Simulation summary

| crystal | space group | case | functional | result |
|---|---|---|---|---|
| intermetallic TiZnGa₂ | P4/mmm, no. 123 | - | r²SCAN | G-modulus 77 GPa; Young's modulus (Y) 190 GPa |
| In3Te2 | R-3m | (0001) surface | RPBE | DFT-RPBE CO adsorption energy -0.01 eV; DFT-RPBE COOH adsorption energy 0.56 eV; ΔE_CO* − ΔE_COOH* calculated with RPBE -0.57 eV |
| KSi₂P₃ | P-4m2, no. 115 | - | r²SCAN | crystallographic density D_x 2.45 g/cm^3; E_coh 3.69 eV/atom; DOS at the Fermi level 0.144 per eV per atom |
| CaZr₂₂MoO₂₄N₁₆ | Pm, no. 6 | - | r2SCANh | magnetic moment 0.00 μB per atom |
| Gd₃NTe₃ | P2₁/c, no. 14 | - | r2SCAN+rVV10 | crystallographic density D_x 7.17 g/cm^3; E_compound − E_competing phases -5 meV atom⁻¹; E_coh 5.34 eV/atom |
| Rh2O3 | R-3c | - | r²SCAN | B_0 251 GPa |
| CsIn₃Br₆ (cesium indium bromide) | Pnnm, no. 58 | (010) facet | r2SCAN+rVV10 | IP 5.86 eV |
| Sc3Hf4NbN8 | P4/mmm | - | DFT-LDA | magnetic moment 0.00 μB per atom |